DFT results

Zr₄WCr (P4/mmm) / DFT-PBEsol / density of states within about 0.2 eV of the Fermi level 1.468 states/eV per atom / spin polarisation near the Fermi level -7.83 % / shear modulus (Hill average) 27.59 GPa / Young's modulus (Hill average) 76.80 GPa / elastic constant C11 187.3 GPa / elastic constant C12 93.35 GPa
Mn₂CoIn (P4mm) / PBEsol+SOC / density of states within about 0.2 eV of the Fermi level 0.802 states/eV per atom / largest spin moment on one atom 3.263 μB / largest orbital moment on one atom, in size 0.065 μB
Ga3AsN2 (P3m1) / optPBE-vdW / density of states within about 0.2 eV of the Fermi level 0.131 states/eV per atom
La₂CuGa (Pmm2) / DFT-HSE06 / density of states within about 0.2 eV of the Fermi level 0.551 states/eV per atom / mean Fermi velocity 3.725 10⁵ m/s
Ag₅In (P4/mmm) / DFT (LDA) / density of states within about 0.2 eV of the Fermi level 0.287 states/eV per atom
Ti3Cu2 (I4/mmm) / DFT-r2SCAN / density of states within about 0.2 eV of the Fermi level 1.038 states/eV per atom
CaAuB (P-6m2) / DFT-HSE06 / density of states within about 0.2 eV of the Fermi level 0.514 states/eV per atom
La₂AgIn₃ (P3m1) / DFT-HSE06 / density of states within about 0.2 eV of the Fermi level 0.136 states/eV per atom
W₂Re (Cmmm) / DFT-PBEsol / density of states within about 0.2 eV of the Fermi level 0.716 states/eV per atom / shear modulus (Hill average) 153.7 GPa / Young's modulus (Hill average) 401.5 GPa / Poisson's ratio (Hill average) 0.306 / longitudinal speed of sound in a polycrystal 5.242 km/s / transverse speed of sound in a polycrystal 2.772 km/s
La₂PtPdP₂ (P6̄m2), -1% biaxial strain in the (0001) plane / DFT-r2SCAN / density of states within about 0.2 eV of the Fermi level 0.330 states/eV per atom / energy relative to the unstrained cell 3.677 meV/atom / mean in-plane stress, positive in tension -2.562 GPa
Ti₃Ir (Immm) / DFT (LDA) / density of states within about 0.2 eV of the Fermi level 1.094 states/eV per atom / mean Fermi velocity 2.685 10⁵ m/s
Ti₃Mo₂ (R3̄m) / r2SCAN-L / density of states within about 0.2 eV of the Fermi level 1.283 states/eV per atom